With HSE06, we obtain for the O_i-Pt_Si complex in Si (charge -1, spin 1/2, about Cs symmetry, nucleus: Si with 4 Si at 2.33 to 2.37 Å, 3.99 Å from the atom with the most spin, mean of 2 alike) (remark: sensitive to the k-mesh; rough, as it's sensitive to the k-mesh; the isotropic part lacks core polarization) a ²⁹Si principal hyperfine coupling constant (smallest in magnitude) of -13.8 MHz, a ²⁹Si A-tensor principal component of second-largest magnitude of -13.9 MHz and a largest-magnitude principal value of the ²⁹Si hyperfine tensor of -22.5 MHz.